| Formula | Space group | Case | Method | Result |
|---|---|---|---|---|
| monoclinic Tb5Br8 | No. 12 | - | r²SCAN+rVV10 | elastic constant (C46) 2.6 GPa |
| monoclinic mercury peroxide | No. 12 | - | r²SCAN+rVV10 shifted to the HSE06 gap | refractive index at long wavelengths 2.19; electronic permittivity 4.79; refractive index at 589 nm 2.31; birefringence at long wavelengths 0.462; birefringence at 589 nm 0.576; onset of direct absorption at 1 per μm 2.79 eV |
| monoclinic NaLi3V4O12 | No. 5 | - | HSE | theoretical least direct gap 4.73 eV; theoretical band gap with spin-orbit coupling 4.65 eV |
| C16H10O5 | Pc | - | r²SCAN+rVV10 | electron effective mass 3.40 m_e |
| orthorhombic Rb2Ag2TiSe4 | No. 21 | - | r²SCAN+rVV10 | electron density of states mass 0.96 m_e; effective density of conduction states at 300 K 2.3e+19 per cm³; distance to the next conduction band 0.32 eV; hole mass 0.76 m_e; hole density of states mass 2.1 m_e; effective density of valence states at 300 K 7.7e+19 per cm³ |
| triclinic Au8SnSb2 | No. 2 | - | r²SCAN | electrons per atom (filled shells, Au 5d) 9.7; band centre from the Fermi level (filled shells, Au 5d) -4.58 eV; electrons per atom (filled shells, Sn 5s) 1.7; band centre from the Fermi level (filled shells, Sn 5s) -7.28 eV; electrons per atom (filled shells, Sn 5p) 2.6; band centre from the Fermi level (filled shells, Sn 5p) -4.15 eV |
| LiNpSnCl6 | P-31c | - | HSE | theoretical least direct gap 3.47 eV |
| hexagonal Ti4ZnC2S | No. 187 | - | r²SCAN | nearest neighbours (Ti–C) 2.11 Å; nearest neighbours (Ti–S) 2.48 Å; nearest neighbours (Ti–Zn) 2.87 Å |
| hexagonal Zr3Rh2In3 | No. 189 | - | r²SCAN | electrons per atom (filled shells, In 5p) 2.3; band centre from the Fermi level (filled shells, In 5p) -2.82 eV |
| TiPd9Al2 | P4/mmm | - | r²SCAN | elastic constant (C11) 236 GPa; elastic constant (C12) 157 GPa; elastic constant (C13) 164 GPa; elastic constant (C33) 228 GPa; elastic constant (C44) 102 GPa; elastic constant (C66) 98.5 GPa |
| orthorhombic molybdenum dibromide dioxide | No. 25 | - | r²SCAN+rVV10 | nearest neighbours (Mo–O) 1.70 Å; nearest neighbours (Mo–Br) 2.47 Å |
| orthorhombic Sr2IrCuGa4 | No. 38 | - | r²SCAN | permittivity at 633 nm (ε1) -7.9; permittivity at 633 nm (ε2) 12 |
| triclinic LiUVO6 | No. 2 | - | r²SCAN shifted to the HSE06 gap | onset of direct absorption at 1 per μm 4.46 eV; theoretical onset above band gap 0.33 eV; onset of direct absorption at 10 per μm 4.67 eV; direct absorption at 589 nm 0.00 per μm; efficiency of an ideal solar cell 0.5 μm thick by direct absorption 0.0 % |
| Ra4PbO5 | I4 | - | r²SCAN | nearest neighbours (Pb–O) 2.14 Å; nearest neighbours (Ra–O) 2.76 Å |
| tetragonal PmNpO4 | No. 127 | - | r²SCAN | electron density of states mass 2.1 m_e; effective density of conduction states at 300 K 7.8e+19 per cm³; distance to the next conduction band of its spin 0.20 eV; distance to the conduction bottom of the other spin 0.42 eV; hole mass 4.0 m_e; hole density of states mass 4.1 m_e |
| rhombohedral Y6TcO12 | No. 148 | - | HSE | theoretical band gap 1.64 eV |
| orthorhombic In2SnTeO8 | No. 65 | tin-119 Mössbauer spectra | r²SCAN | isomer shift against CaSnO3 or SnO2 (Sn) 0.19 mm/s; quadrupole splitting (Sn) 1.88 mm/s; field gradient Vzz (Sn) -20.3 ×10²¹ V/m²; field gradient's asymmetry (Sn) 0.85 |
| Ce2Ti2O7 | Fd-3m | - | r²SCAN+U | nearest neighbours (Ti–O) 1.99 Å; nearest neighbours (Ce–O) 2.25 Å |
| monoclinic Rb4K2Fe2O5 | No. 12 | - | r²SCAN+U | electron mass (along b) 0.51 m_e; electron mass (along [101]) 0.52 m_e; electron mass (along [10−1]) 0.68 m_e |
| monoclinic YMn2PaO8 | No. 5 | - | r²SCAN+U | field gradient Vzz (Y) -12.1 ×10²¹ V/m²; field gradient's asymmetry (Y) 0.12 |
| Ca3Cu2Ge3 | Cmcm | - | r²SCAN | electrons per atom (filled shells, Cu 3d) 9.7; band centre from the Fermi level (filled shells, Cu 3d) -3.05 eV; electrons per atom (filled shells, Ge 4s) 1.6; band centre from the Fermi level (filled shells, Ge 4s) -8.24 eV; electrons per atom (filled shells, Ge 4p) 3.7; band centre from the Fermi level (filled shells, Ge 4p) -2.13 eV |
| rhombohedral NaSr3Be3(BO3)3F4 | No. 160 | - | r²SCAN | elastic constant (C11) 134 GPa; elastic constant (C12) 64.7 GPa; elastic constant (C13) 53.5 GPa; elastic constant (C33) 132 GPa; elastic constant (C44) 30.8 GPa; elastic constant (C14) 13.6 GPa |
| monoclinic La4Co2Sn | No. 9 | - | r²SCAN | states at Fermi level with spin-orbit coupling 0.55 per eV per atom |
| rhombohedral Na2CdSnCl6 | No. 146 | - | r²SCAN+rVV10 | volume 25.6 Å³/atom |